DFT results

ordered Rb0.5Li0.5O (space group P6_3/mmc) | SevenNet-0 (machine-learned potential) | elastic constant C44: 19.17 GPa | Poisson's ratio νH in the Hill approximation: 0.309 | speed of sound (longitudinal, polycrystalline): 5.013 km/s | shear sound speed (polycrystalline): 2.637 km/s | θD from the mean sound velocity: 363.1 K
ordered Mg0.2Cd0.8Te (space group R3m) | PET-MAD-S 1.6 (machine-learned potential) | elastic constant C44: 8.68 GPa | Poisson's ratio νH in the Hill approximation: 0.378 | speed of sound (longitudinal, polycrystalline): 3.070 km/s | shear sound speed (polycrystalline): 1.359 km/s | θD from the mean sound velocity: 139.7 K
Ta3VMo2 intermetallic (space group P4/mmm) | MACE-MPA-0 (machine-learned potential) | elastic constant C44: 40.84 GPa | Poisson's ratio νH in the Hill approximation: 0.374 | speed of sound (longitudinal, polycrystalline): 4.954 km/s | shear sound speed (polycrystalline): 2.223 km/s | θD from the mean sound velocity: 292.8 K
In4AlP5 (space group I-4m2) | GFN1-xTB (tight binding) | elastic constant C44: 34.31 GPa | Poisson's ratio νH in the Hill approximation: 0.330 | Vickers hardness HV from an empirical formula: 4.013 GPa | speed of sound (longitudinal, polycrystalline): 4.996 km/s | shear sound speed (polycrystalline): 2.517 km/s | θD from the mean sound velocity: 285.9 K
KCdP (space group P4/nmm) | PET-OMat-S+D3(BJ) (machine-learned potential) | elastic constant C44: 13.24 GPa | Poisson's ratio νH in the Hill approximation: 0.273 | speed of sound (longitudinal, polycrystalline): 3.844 km/s | shear sound speed (polycrystalline): 2.149 km/s | θD from the mean sound velocity: 243.8 K
BaZn2GeGa (space group I4mm) | SevenNet-0 (machine-learned potential) | elastic constant C44: 12.28 GPa | Poisson's ratio νH in the Hill approximation: 0.381 | speed of sound (longitudinal, polycrystalline): 3.139 km/s | shear sound speed (polycrystalline): 1.376 km/s | θD from the mean sound velocity: 163.8 K
RbK2I3 (space group P-3m1) | SevenNet-l3i5+D3(BJ) (machine-learned potential) | elastic constant C44: 9.29 GPa | Poisson's ratio νH in the Hill approximation: 0.372 | speed of sound (longitudinal, polycrystalline): 2.175 km/s | shear sound speed (polycrystalline): 0.983 km/s | θD from the mean sound velocity: 92.80 K
silver indium aluminum telluride (AgIn4AlTe8) (space group P-42m) | PET-OMAD-S (machine-learned potential) | elastic constant C44: 21.45 GPa | Poisson's ratio νH in the Hill approximation: 0.265 | speed of sound (longitudinal, polycrystalline): 2.842 km/s | shear sound speed (polycrystalline): 1.608 km/s | θD from the mean sound velocity: 165.3 K
zirconium vanadium silicide (Zr2VSi2) (space group P4/mbm) | SevenNet-0 (machine-learned potential) | elastic constant C44: 72.01 GPa | Poisson's ratio νH in the Hill approximation: 0.349 | speed of sound (longitudinal, polycrystalline): 6.222 km/s | shear sound speed (polycrystalline): 2.999 km/s | θD from the mean sound velocity: 389.1 K
ScGaAl2N4 (space group P-42m) | PET-MAD-S 1.6 (machine-learned potential) | elastic constant C44: 126.6 GPa | Poisson's ratio νH in the Hill approximation: 0.289 | speed of sound (longitudinal, polycrystalline): 8.654 km/s | shear sound speed (polycrystalline): 4.714 km/s | θD from the mean sound velocity: 690.9 K
LaV2Si2C (space group P4/mmm) | PET-OMAD-S (machine-learned potential) | elastic constant C44: 92.19 GPa | Poisson's ratio νH in the Hill approximation: 0.240 | speed of sound (longitudinal, polycrystalline): 6.789 km/s | shear sound speed (polycrystalline): 3.973 km/s | θD from the mean sound velocity: 532.1 K
manganese silicide (MnSi) (space group Pm-3m) | PBEsol | elastic constant C44: 140.5 GPa | Poisson's ratio νH in the Hill approximation: 0.290 | speed of sound (longitudinal, polycrystalline): 7.933 km/s | shear sound speed (polycrystalline): 4.313 km/s | θD from the mean sound velocity: 652.3 K; vs measured: MnSi (B20, P213): Debye temperature = 660 K (from elastic constants)